Calculated properties

[r²SCAN+rVV10] AgScSe₂ (space group R3̄m): calculated least direct gap = 1.74 eV
[HSE06] potassium hexafluoroantimonate (space group Fm3̄m): calculated least direct gap = 8.01 eV
[r²SCAN+U] LiMn₂OF₃ (space group I4mm): calculated least direct gap = 3.31 eV
[HSE06] KCrO2 (space group R-3m): calculated least direct gap = 4.98 eV, density = 4.27 g/cm³
[HSE06] Ca₅Sb₂Te₃Cl₁₀ (space group R3̄m): calculated least direct gap = 1.15 eV
[HSE06] cesium tin fluoride (space group Pnma): calculated least direct gap = 4.73 eV
[HSE06] Ruddlesden–Popper Cs₂PbI₂Cl₂: calculated least direct gap = 3.10 eV [measured: optical gap = 3.01 eV (diffuse reflectance)]
[HSE06] La₂HgThO₆ (space group R3̄m): calculated least direct gap = 3.87 eV, density = 7.69 g/cm³, energy above competing phases = -7 meV/atom
[r2SCAN] Na₃ZnO(PO₄) (space group P2₁/c): calculated least direct gap = 3.37 eV
[HSE06] AgVCl₆ (space group R3̄): calculated least direct gap = 1.28 eV
[HSEsol] SrLu₂ZnO₅ (space group P3m1): calculated least direct gap = 4.05 eV, density = 8.06 g/cm³, energy above competing phases = 160 meV/atom
[r2SCAN] Ca₂FeF₆ (space group P3̄m1): calculated least direct gap = 1.07 eV
[HSE06] ordered MoTe₁.₅Se₀.₅ (space group R3m): calculated least direct gap = 1.41 eV
[HSE06] LiLuGeO₄ (space group Cmcm): calculated least direct gap = 5.04 eV
[HSE06] strontium metavanadate (space group C2/m): calculated least direct gap = 4.57 eV
[r²SCAN0] Fr₂KYCl₆ (space group I4/m): calculated least direct gap = 7.52 eV, density = 3.71 g/cm³, energy above competing phases = -29 meV/atom